Simulation summary

Compound & Space group & System & Functional & Remark & Volume per atom [A^3/atom] \\
\hline
ordered Sr₃Si₀.₅Ge₀.₅O & Imm2 & at 0.5 GPa & rev-vdW-DF2 & doubtful: the cell isn't fully relaxed & 25.7 \\